Calculated properties

| Formula | Symmetry | Case | Theory | Remark | Result |
|---|---|---|---|---|---|
| a single Na adatom on bare InAs(110) | - | - | transition-state theory on HSE06//r2SCAN+rVV10 with r2SCAN+rVV10's prefactor | the same calculation in r2SCAN+rVV10 missed its lab check on barriers | rate per path of hopping in the second easiest direction (25 °C) 560 s⁻¹; rate per path of hopping in the second easiest direction (100 °C) 51000 s⁻¹; rate per path of hopping in the second easiest direction (250 °C) 8.6e+06 s⁻¹; rate per path of hopping in the second easiest direction (400 °C) 1.5e+08 s⁻¹ |
| gas-phase ion-pair formation e⁻ + CoCp(NCMe) → Co(NCMe)⁺ + Cp⁻ + e⁻ | - | NCMe: acetonitrile | B2GP-PLYP-D3(BJ)//ωB97X-D3(BJ) | not checked against measurements; a ground state's spin is unsure; spin-contaminated | thermochemical threshold energy at 0 K 6.89 eV |
| beta-Si3N4 | - | Nb-for-Si substitution, charge -1, spin 1, about Cs symmetry, nucleus: Si with 4 N at 1.67 to 1.73 Å, 3.18 Å from the atom with the most spin | r2SCAN on HSE06 geometries | the isotropic part lacks core polarization | isotropic ²⁹Si hyperfine coupling a -17.6 MHz; axial ²⁹Si hyperfine coupling b (A∥ = a + 2b) -1.16 MHz |
| amorphous In-Ga mixed oxide with a molar In-to-Ga ratio of 2:1 | - | O atom (bonded to 4 In; 3.51 Å from the defect) at an O vacancy holding one H (charge -1; as H on metal; the missing O was bonded to 2 In and 2 Ga; nearest metals In at 1.9 Å, Ga at 2.1 Å, In at 2.2 Å, Ga at 2.3 Å and Ga at 3.4 Å) | HSE06 on r2SCAN geometries | such values missed their lab check; a learned potential made the glass; it may ionize in a larger cell; metals trap two of the electrons, and in HSE06 such forms are almost never as stable as charge +1; includes a lasting rearrangement of the glass | quadrupole coupling C_Q of ¹⁷O 4.42 MHz |
| added Sn atom in a-Ta2O5 | - | total charge +2, EF halfway between the band edges, sample mean over cells with the metal at each cell's lowest-energy site | DD-PBE0 on r2SCAN geometries | not checked against measurements; a learned potential made the glass; the glass settled further in some cells | solution energy (against a free Sn atom) -4.53 eV |
| one Rh interstitial in carbon-doped oxide (SiCOH) with a methyl-to-Si ratio of 1/3 | - | total charge -1, EF halfway between the band edges, sample mean over cells with the metal at each cell's lowest-energy site | HSE06 on r2SCAN geometries | not checked against measurements; the glass is a bond-switching model | solution energy (against a free Rh atom) 0.25 eV |
| HfO2(-111) (monoclinic, hydroxylated, terminal OH 2.3/nm², bridging OH 2.3/nm²) | - | band of the antisymmetric C-H stretch of CH3 bonded to C (2 modes per cell) at the reacting site after the step O-H* + Si(nPr)Cl3 → O-Si(nPr)Cl2* + HCl, supercell cross-section 1.3 nm² | r2SCAN+rVV10 | not checked against measurements; the product may have lower forms | infrared intensity (per cell, field normal to the surface) 1.2 km/mol |
| α-quartz SiO2(0001) with a bare, siloxane-reconstructed surface | - | etch step (*O)SiF3 + Cl2(g) → *OCl + SiClF3(g) (Cl2 breaking the last Si-O back bond; once the site has reacted with 3 HF), supercell cross-section 1.44 nm² | r2SCAN+rVV10 | - | change in the cell's outward dipole (at the transition state, from the surface before the step) 0.28 e Å; change in the cell's outward dipole (after the step, with any gaseous product gone, from the surface before the step) 0.15 e Å |
| hafnon (HfSiO4) | - | Ti-for-Hf substitution next to a Si-on-Hf antisite defect, charge -1, spin 1/2, about Cs symmetry, nucleus: Si with 4 O at 1.62 to 1.63 Å, 3.41 Å from the atom with the most spin | PBEsol on HSE06 geometries | - | net spin on the atom (in its Voronoi cell) 0.002 electrons |
| W | Im-3m | random distribution of Sn on the W sublattice, 3.0 defects per 100 lattice sites, static lattice, directionally averaged | LDA + Kubo-Greenwood on PBEsol geometries | spin-orbit coupling, which is left out, would probably raise it | residual resistivity 24.7 μΩ cm; residual resistivity per defect concentration 8.2 μΩ cm per % of sites |
| WO3 in the amorphous state | - | reaction W-O + H2 → W-H + H-O of one molecule with one W-O bond, single typical site: bond length 2.02 Å, W under attack with 5 O neighbors, departing O with 2 W neighbors and a bond angle of 170° | PBE0-D3(BJ) on r2SCAN+rVV10 geometries | the same calculation in r2SCAN+rVV10 missed its lab check on reaction energies; a learned potential made the glass; other bonds change too; its cells are open ones, with large voids; the search is unsure in glasses with a metal; reducing the cations instead may be far more favourable; the attacked bond doesn't fully break | reaction energy (from the free gas and the empty glass, negative if favourable) 0.62 eV |
| amorphous Ga-Zn mixed oxide with a molar Ga-to-Zn ratio of 1:1 | - | O atom (neighbours Ga at 1.84 Å (which has 4 O), Zn at 1.92 Å (4 O), Zn at 2.01 Å (4 O)), defect-free, melt-quenched sample 6, broadened by 1 eV, energy scale aligned to the experimental peak of ZnO | LAK with a full core hole on r2SCAN geometries | not checked against measurements; a learned potential made the glass | peak cross-section of the O K-edge absorption (1st of 2 peaks) 0.83 Mb; peak cross-section of the O K-edge absorption (2nd of 2 peaks) 1.08 Mb |
| clean GaAs(110) | - | reaction Si2H6(g) → SiH3* + SiH3* (dissociative adsorption; SiH3 goes to the Ga atom and SiH3 to the As atom) at two top atoms that face each other across a trough (bare Ga and bare As), 1.35 nm² cell | HSE06-D3(BJ)//r2SCAN+rVV10 | not checked against measurements | adsorption energy before reaction (negative if bound) -0.83 eV; reaction energy (from the separated reactants to the product) -0.64 eV |
| amorphous InGaZnO_x (In/Ga/Zn molar ratio 1/3/2) | - | Ga atom (bonded to 4 O; 2.84 Å from the defect) at an O vacancy holding one H (charge +1; as H on metal; the missing O was bonded to 2 Ga and 1 Zn; nearest metals Ga at 1.8 Å, Zn at 2.0 Å, Ga at 2.8 Å, Zn at 3.3 Å and Ga at 3.5 Å) | r2SCAN | such values missed their lab check; a learned potential made the glass; includes a lasting rearrangement of the glass | quadrupole coupling C_Q of ⁷¹Ga 22.7 MHz; field-gradient asymmetry η 0.33 |
| CFO* on Pt(111) | - | - | r2SCAN+rVV10//rev-vdW-DF2 | the same calculation in rev-vdW-DF2 missed its lab check | formation energy (against H2O(g), CH4(g), HF(g) and H2(g)) 1.85 eV |
| HfC | Fm-3m | Cl trapped at a vacancy of C | PBEsol on rescaled r2SCAN geometries | not checked against measurements | log10 of the vacancies per host atom needed to trap half of the Cl (100 °C) -68.4; log10 of the vacancies per host atom needed to trap half of the Cl (400 °C) -37.4; log10 of the vacancies per host atom needed to trap half of the Cl (800 °C) -23.0 |